Computed values

We ran r2SCAN+U on Na2MnScO3F (P4/nmm) and found that its largest atomic moment is 4.25 μB, its magnetisation is 0.00 T and its lead of parallel spins over the best other order is -46 meV per magnetic atom.
When rock-salt EuS (Fm-3m) is calculated with HSE06+D3, the largest atomic moment is 6.87 μB, the magnetisation is 1.62 T and the lead of parallel spins over the best other order is 10 meV per magnetic atom. In experiments on it, the saturation magnetisation is 1.558 T (0 K).
When Mn6Co7 (R-3m) is calculated with DFT-PBE, the largest atomic moment is 3.39 μB, the magnetisation is 0.00 T, the size of the spin polarisation at Fermi level is 0.0 % and the lead of parallel spins over the best other order is -48 meV per magnetic atom.
We ran DFT (r2SCAN) on MnTh3Sb2N3 (P4/nmm) and found that its largest atomic moment is 3.98 μB, its magnetisation is 0.00 T, its size of the spin polarisation at Fermi level is 0.0 % and its lead of parallel spins over the best other order is -348 meV per magnetic atom.
When SrEuSe2 (P-3m1) is calculated with DFT (r2SCAN), the largest atomic moment is 6.89 μB, the magnetisation is 0.67 T and the lead of parallel spins over the best other order is 1 meV per magnetic atom.
When RbCrCl3 (P21/c) is calculated with r2SCAN+U+rVV10, the largest atomic moment is 3.42 μB, the magnetisation is 0.00 T and the lead of parallel spins over the best other order is -3 meV per magnetic atom.
We ran DFT (r2SCAN) on Mn2Cl5 (C2/c) and found that its largest atomic moment is 4.27 μB, its magnetisation is 0.00 T and its lead of parallel spins over the best other order is -12 meV per magnetic atom.
We ran r2SCAN+rVV10 on chalcopyrite-type AgFeS2 and found that its largest atomic moment is 3.37 μB and its magnetisation is 0.00 T.